Computed values

Task: estimate the r²SCAN + a Boltzmann size-effect model result for MgAlSi (space group Pnma) ((111) top surface, current along [1-10], single crystal with fully diffuse surfaces) (remark: not checked against measurements; its bulk resistivity comes from a calculation that missed its lab check).
Answer: square-wire resistivity at 295 K (5 nm wide) 109 μΩ cm, square-wire resistivity at 295 K (10 nm wide) 68.6 μΩ cm and square-wire resistivity at 295 K (20 nm wide) 47.9 μΩ cm

Q: What does PBEsol + a Boltzmann size-effect model give for tetragonal calcium nickel germanide (CaNi$_{2}$Ge$_{2}$) (space group I4/mmm) (no grain boundaries, completely diffuse surface scattering, orientation average) (remark: not checked against measurements; its bulk resistivity comes from a calculation that missed its lab check)?
A: The square-wire resistivity at 295 K (5 nm wide) is 36.7 μΩ cm, the square-wire resistivity at 295 K (10 nm wide) is 26.8 μΩ cm, the square-wire resistivity at 295 K (20 nm wide) is 22.0 μΩ cm and the square-wire resistivity at 295 K (50 nm wide) is 19.2 μΩ cm.